- Al2SnTe (I-42d), (100) surface: r²SCAN+rVV10 specific surface energy 0.68 J/m2
- tetragonal AgZn2GaS4 (I-42m, tetragonal): AMSET without the carriers' screening of phonons (r²SCAN's bands fitted to HSE06's, with spin-orbit coupling) hole mobility at 600 K (AMSET) 6 cm2/V·s, maximum p-type power factor at 600 K from AMSET 11.7 μW/(cm K²), AMSET thermopower at 600 K for 10¹⁹ cm⁻³ hole doping 507 uV/K, maximum p-type thermoelectric figure of merit at 600 K (assumed κ_L) 0.52, second-best-axis μ_p at 600 K computed with AMSET 6 cm2/V·s, polar optical phonon scattering rate of holes in the pure crystal at 600 K 217.7 per ps
- monoclinic SiTeS (P2_1/c, monoclinic): r²SCAN+D4 formation energy -0.40 eV atom⁻¹
- cubic ordered CdTe0.125Se0.875 (F-43m, cubic): HSE06 hybrid DFT magnetic moment 0.00 μB/atom